{"compound": "CuPt-ordered Ga0.5Al0.5As", "system": "(11-20) face, 10.0 Å film", "method": "DFT-PBEsol", "mean nearest-neighbour distance [Å]": 2.437, "extent of the slab's atomic coordinates along the surface normal [Å]": 8.487, "minimum interatomic distance [Å]": 2.417}
{"compound": "AlInGa2O6", "space_group": "P-3m1", "method": "DFT-PBE", "computed band gap [eV]": 1.97}
{"compound": "Ir4Mn3Al", "space_group": "Im-3m", "system": "Ge substituting for Mn, 1 in 12", "method": "DFT-PBEsol", "average DOS within approximately ±0.4 eV of the Fermi level [states/eV per atom]": 0.570, "spin polarisation near the Fermi level [%]": 64.57, "net spin magnetisation per cell [Bohr magnetons]": 44.68, "maximum spin magnetic moment on a single atom [Bohr magnetons]": 3.401}
{"compound": "Ir2Co2C", "space_group": "No. 123", "method": "DFT (LDA)", "remark": "doubtful: the cell and its end members may not have kept one structure", "mixing enthalpy with respect to Pm-3m Co4C and Pm-3m Ir4C [meV/atom]": -47.78}
{"compound": "Ni4CoFe3", "space_group": "No. 6", "method": "DFT-PBE", "average DOS within approximately ±0.4 eV of the Fermi level [states/eV per atom]": 0.956, "spin polarisation near the Fermi level [%]": -53.31, "maximum spin magnetic moment on a single atom [Bohr magnetons]": 2.606}
{"compound": "tetragonal γ-AlLiO2", "system": "N substitutional on O, 12.5% N", "method": "DFT-PBEsol", "net spin magnetisation per cell [Bohr magnetons]": 1, "maximum spin magnetic moment on a single atom [Bohr magnetons]": 0.683}
{"compound": "AlNi2Y2", "space_group": "No. 71", "system": "(100) face, 4.1 Å film", "method": "AM05", "work function [eV]": 2.90}
{"compound": "InPS4", "space_group": "No. 82", "system": "neutral native S interstitial, 30-atom cell, from the pure elements", "method": "MACE-MPA-0 (machine-learned potential)", "E_form [eV]": 0.87}